DFT results

Compound  System  Theory  Remark  Result
the reaction cyclo[CCHCH(O)CHCHCH]* → cyclo[CCCH(O)CHCHCH]* + H* on Rh(211)  -  harmonic transition-state theory on r²SCAN+rVV10//rev-vdW-DF2  the same calculation in rev-vdW-DF2 missed its lab check on barriers; the slab's lower magnetic state isn't used  log10 of the forward rate coefficient in s⁻¹ at 200 °C 11.4; log10 of the forward rate coefficient in s⁻¹ at 300 °C 11.7; log10 of the forward rate coefficient in s⁻¹ at 400 °C 12.0; log10 of the reverse rate constant in s⁻¹ at 300 °C, per site at unit coverages 6.3
dissociation step PO(a) → O(a) + P(a) on CsCl-type RuSi(110) terminated by both Ru and Si  -  harmonic transition-state theory on RPBE//rev-vdW-DF2  -  log10 of the forward rate coefficient in s⁻¹ at 200 °C 3.1; log10 of the forward rate coefficient in s⁻¹ at 300 °C 4.9; log10 of the forward rate coefficient in s⁻¹ at 400 °C 6.1; log10 of the reverse rate constant in s⁻¹ at 300 °C, per site at unit coverages 6.6
reaction Mo(CH3NCH2)(N(CH3)2)* → Mo(N(CH3)2)* + CH3NCH2* on Si-terminated Mo3Si(110)  -  harmonic transition-state theory on rev-vdW-DF2  this method missed its lab check on barriers  log10 of the forward rate coefficient in s⁻¹ at 200 °C 1.9; log10 of the forward rate coefficient in s⁻¹ at 300 °C 4.0; log10 of the forward rate coefficient in s⁻¹ at 400 °C 5.5; log10 of the reverse rate constant in s⁻¹ at 300 °C, per site at unit coverages 8.5
loss of one H atom from adsorbed CH3N(CH)CH3 to the Cu(111) surface, leaving CH3N(C)CH3* and H*  -  harmonic transition-state theory on rev-vdW-DF2  this method missed its lab check on barriers  log10 of the forward rate coefficient in s⁻¹ at 200 °C 7.4; log10 of the forward rate coefficient in s⁻¹ at 300 °C 8.4; log10 of the forward rate coefficient in s⁻¹ at 400 °C 9.1; log10 of the reverse rate constant in s⁻¹ at 300 °C, per site at unit coverages 7.1
CHCHCCO(ads) → CHCHC(ads) + CO(ads) on Ru(10-15)  -  harmonic transition-state theory on rev-vdW-DF2  this method missed its lab check on barriers  log10 of the forward rate coefficient in s⁻¹ at 200 °C 7.8; log10 of the forward rate coefficient in s⁻¹ at 300 °C 8.9; log10 of the forward rate coefficient in s⁻¹ at 400 °C 9.6; log10 of the reverse rate constant in s⁻¹ at 300 °C, per site at unit coverages -0.8
reaction Rh(CH3C(O)CHC(CH2)O)(CO)2* → Rh(CO)2* + CH3C(O)CHC(CH2)O* on Si-terminated MnP-type RhSi(011) (axes b < a < c)  -  harmonic transition-state theory on RPBE//rev-vdW-DF2  only an estimate, as no saddle converged  log10 of the forward rate coefficient in s⁻¹ at 200 °C 12.3; log10 of the forward rate coefficient in s⁻¹ at 300 °C 12.3; log10 of the forward rate coefficient in s⁻¹ at 400 °C 12.4; log10 of the reverse rate constant in s⁻¹ at 300 °C, per site at unit coverages 5.3
decomposition of surface-bound CH3CH2OH to surface-bound CH3CH2O and H on Ir(111) with 11.6 coadsorbed F atoms per nm²  simulation cell of 1.03 nm² in the surface plane  harmonic transition-state theory on r²SCAN+rVV10//rev-vdW-DF2  the same calculation in rev-vdW-DF2 missed its lab check on clean surfaces' barriers  log10 of the forward rate coefficient in s⁻¹ at 200 °C -3.2; log10 of the forward rate coefficient in s⁻¹ at 300 °C -0.3; log10 of the forward rate coefficient in s⁻¹ at 400 °C 1.7; log10 of the reverse rate constant in s⁻¹ at 300 °C, per site at unit coverages 5.8
SiN(CH3)2(ads) + H(ads) → HN(CH3)2(ads) + Si(ads) on Si-terminated NiSi2(111)  -  harmonic transition-state theory on optB88-vdW//rev-vdW-DF2  the same calculation in rev-vdW-DF2 missed its lab check on barriers; the saddle is only one stage's, and another may be higher; DFT didn't follow the whole path  log10 of the forward reaction rate per site in s⁻¹ at unit coverages and 200 °C 4.1; log10 of the forward reaction rate per site in s⁻¹ at unit coverages and 300 °C 5.8; log10 of the forward reaction rate per site in s⁻¹ at unit coverages and 400 °C 7.0; log10 of the reverse rate constant in s⁻¹ at 300 °C, per site at unit coverages 6.7